Calculated properties

We ran DFT (PBE) on HfW₃S₄O₄ (Cmmm) and found that its volume is 15.2 Å³/atom. When CuZnO2 (R3m) is calculated with r2SCAN meta-GGA, the volume is 11.5 Å³/atom.